formula; symmetry; case; theory; remark; result
Li₃Cu₂O₄; C2/m; -; PBEsol; doubtful; spin polarization around the Fermi energy 41.60 %
CaRuFeSi₂; I-4m2; neutral missing Ru atom, 25-atom supercell; HSE06; -; "spin polarization around the Fermi energy 2.34 %; total spin magnetic moment of the cell 11.96 μ_B; highest spin magnetic moment among all atomic sites 2.780 μ_B"
FeGa5; I4/mcm; In substituting for Ga (2-fold site), 1 in 20; HSE12s; doubtful; "spin polarization around the Fermi energy -20.74 %; total spin magnetic moment of the cell 10.42 μ_B; highest spin magnetic moment among all atomic sites 3.051 μ_B"
TiCoPtGa; R3m; neutral missing Co atom, 32-atom supercell; r²SCAN; -; "spin polarization around the Fermi energy 17.42 %; total spin magnetic moment of the cell 1.071 μ_B; highest spin magnetic moment among all atomic sites 1.740 μ_B"